LDA predicts that B5N3As2 [Imm2] has a formation enthalpy of -0.41 eV per atom.
OFR2 predicts that rhombohedral Hf3Ge3N8 [R-3m] has a V/N of 11.7 Å^3/atom.
PBEsol predicts that orthorhombic MgCdSeS [Pmm2] ((001) in-plane biaxial strain of -2.25%, no out-of-plane cell relaxation) has an E_strain of 12.48 meV per atom and an avg. in-plane stress (+ = tension) of -4.448 GPa.
PET-OMAD-S+D3(BJ) (machine-learned potential) gives trigonal Bi4Sb2S3 [P-3m1] a formation enthalpy of -0.21 eV per atom.